First-principles data

## ScCd4 (I4/m, #87), uniaxial [001] strain of -3%, laterally clamped
PBEsol results
D(E_F): 0.537 states/eV per atom
applied uniaxial stress (σ > 0 for tension): -3.622 GPa

## BaCaMn2O6 (P4/mmm, #123)
WC results
remark: not the ground state
D(E_F): 0.265 states/eV per atom
spin polarization around the Fermi energy: 99.18 %
largest local magnetic moment (spin contribution): 2.623 μB